When rhombohedral TlAu2Sb in R-3m is calculated with LAK (remark: doubtful: it includes the strain energy of another functional's geometry), the E_f is 0.05 eV/atom.

We ran DFT-HSE06 on monoclinic NaGaAs in C2/m (at 1.5 GPa) and found that its computed band gap is 0.75 eV.

We ran DFT-PBEsol on trigonal PbZrP2O8 in P-3m1 and found that its C33 is 96.33 GPa, its C44 is 43.03 GPa, its Hill-averaged Poisson ratio is 0.311, its polycrystalline longitudinal elastic wave velocity v_l is 5.112 km/s, its transverse sound velocity v_t of the polycrystalline aggregate is 2.680 km/s and its Debye temperature Θ_D from the average sound velocity is 369.0 K.

We ran DFT-r2SCAN on CsKGe2F6 in Pm and found that its maximum phonon frequency at Γ (simulation cell) is 566.3 cm⁻¹ and its ΔE_mix vs. P21/m KGeF3 and P21/m CsGeF3 is 13.60 meV atom⁻¹.

We ran DFT-HSE06 on Cd3Cu in Pmm2 (remark: without LO-TO splitting) and found that its highest-frequency Γ mode without LO–TO splitting is 161 cm⁻¹.

We ran DFT-HSE06 on MgGa2SeS2Te in P1 and found that its computed band gap is 2.87 eV.

We ran DFT-PBEsol on rhombohedral PbMgSeTe in R3m (remark: without LO-TO splitting) and found that its highest-frequency Γ mode without LO–TO splitting is 202 cm⁻¹.

We ran DFT-HSE06 on tetragonal NiCu4 in I4/m and found that its E_f is 0.05 eV/atom.

When tetragonal CaSiO2S in P4mm is calculated with mTASK (remark: doubtful), the harmonic mean of the directional hole effective masses is 1.125 m0.

When InGaN2 in R3m (-1% biaxial strain in the (0001) plane) is calculated with DFT-r2SCAN, the volume is 13.3 Å3/atom.

When orthorhombic Sc2InN3 in Immm (+3% uniaxial deformation along [100]) is calculated with DFT-r2SCAN, the largest Sc–ligand distance in the first coordination shell is 2.320 Å and the strain averaged over the two transverse directions is -0.591 %.

We ran PBEsol+SOC on cubic ZrAuAl in F-43m (remark: doubtful: the gap is so narrow that the bands may be inverted) and found that its effective mass of electrons is 0.35 m0.

We ran r2SCAN+D3(BJ) on monoclinic LiTeO3F in C2/m (remark: doubtful: two programs disagree under rVV10) and found that its lattice parameter c is 4.472 Å.

We ran v2-sregTM on monoclinic TiCu in P21/m (constrained to the TiPt lattice) and found that its DOS within ~0.2 eV of E_F is 0.838 states/eV per atom, its mean carrier speed at the Fermi energy is 2.848 10⁵ m/s, its spin polarization near E_F is 20.34 % and its largest local magnetic moment (spin contribution) is 0.607 Bohr magnetons.

We ran DFT (LDA) on cubic TiPdPb in F-43m and found that its C44 is 50.58 GPa, its Hill-averaged Poisson ratio is 0.350, its polycrystalline longitudinal elastic wave velocity v_l is 4.317 km/s, its transverse sound velocity v_t of the polycrystalline aggregate is 2.072 km/s and its Debye temperature Θ_D from the average sound velocity is 257.5 K.

We ran DFT-HSE06 on rhombohedral InNiF6 in R-3 (+1.5% uniaxial deformation along [0001]) (remark: doubtful: the run may have ended in a false, metastable or unconverged electronic or spin state) and found that its computed band gap is 1.96 eV.

We ran DFT-r2SCAN on trigonal PtPd2 in P-3m1 (remark: without LO-TO splitting) and found that its highest-frequency Γ mode without LO–TO splitting is 198 cm⁻¹.

We ran r2SCAN+D3(BJ) on ZrV2C2 in Immm and found that its DOS within ~0.2 eV of E_F is 0.354 states/eV per atom.

When monoclinic Sc4BiTe4 in C2/m is calculated with DFT-PBEsol, the wavenumber of the lowest-lying optical phonon at the Brillouin zone centre (negative if imaginary) is 56.95 cm⁻¹.

We ran r2SCAN+SOC on rhombohedral BaPtZnIn in R3m (-0.75% uniaxial deformation along [0001]) and found that its volume is 26.5 Å3/atom.

We ran mTASK on tetragonal ZnGa2ZrN4 in I-4 (remark: doubtful) and found that its harmonic mean of the directional hole effective masses is 1.031 m0.

We ran PBEsol+DMFT on trigonal TiCr5Se6 in P-31m and found that its long-time d-shell moment in the paramagnet (maximum over sites) is 3.834 Bohr magnetons and its maximum instantaneous local moment of a d shell is 3.992 Bohr magnetons.

When tetragonal ordered LiI0.5Br0.5 in I-42d is calculated with vdW-DF-cx, the bulk modulus K is 17 GPa.

When hexagonal YZn3As3 in P63/mmc is calculated with SevenNet-0 (machine-learned potential), the wavenumber of the lowest-lying optical phonon at the Brillouin zone centre (negative if imaginary) is 13.44 cm⁻¹.

When trigonal Li2SrO2 in P-3m1 is calculated with DFT-HSE06, the computed lowest direct bandgap is 6.050 eV.

We ran PET-OMat-S (machine-learned potential) on orthorhombic Ni4Mn3Cu in Fmm2 (remark: doubtful: the cell and its end members may not have kept one structure) and found that its ΔE_mix vs. Pmmn NiCu and Pmmn NiMn is 26.01 meV atom⁻¹.

When monoclinic CaBiS3 in C2/m is calculated with DFT-r2SCAN, the volume is 27.4 Å3/atom.

We ran DFT-PBEsol on tetragonal Rb2CuF5 in P4/mmm (remark: not the ground state; doubtful; without LO-TO splitting) and found that its highest-frequency Γ mode without LO–TO splitting is 503 cm⁻¹.

We ran DFT (LDA) on orthorhombic Sc2TiN2 in Immm and found that its DOS within ~0.2 eV of E_F is 0.567 states/eV per atom.

When Li2MgSiSe3S in P1 is calculated with DFT-PBEsol, the computed band gap is 2.87 eV.

When orthorhombic CrP in Cmcm is calculated with DFT-HSE06, the DOS within ~0.2 eV of E_F is 0.584 states/eV per atom and the mean carrier speed at the Fermi energy is 3.571 10⁵ m/s.

We ran v2-sregTM on trigonal Hf2ZrS3Te3 in P3m1 and found that its DOS within ~0.2 eV of E_F is 0.260 states/eV per atom.